Calculated properties

Task: estimate the LAK on r2SCAN geometries result for a Ga atom (bonded to 4 O; 3.22 Å from the defect) at an O vacancy holding one H (charge -1; as H on metal; the missing O was bonded to 1 Ga and 2 Zn; nearest metals Ga at 1.7 Å, Zn at 1.9 Å, Zn at 2.1 Å, Ga at 3.2 Å and Ga at 3.6 Å) in amorphous-phase InGaZnO4 (remark: such values missed their lab check; a learned potential made the glass; it may ionize in a larger cell; metals trap two of the electrons, and in HSE06 such forms are almost never as stable as charge +1).
Answer: C_Q(⁷¹Ga) -28.3 MHz

Task: estimate the DFT-r2SCAN result for a Ga atom (bonded to 5 O; 3.66 Å from the defect) at interstitial H (charge -1; as H on metal; nearest metals Ga at 1.6 Å, Ga at 1.9 Å, Ga at 2.8 Å, Ga at 2.9 Å and Ga at 2.9 Å) in amorphous-phase Ga2O3 (remark: such values missed their lab check; a learned potential made the glass; usually not the lowest form at this charge).
Answer: C_Q(⁷¹Ga) -13.1 MHz and η (EFG) 0.41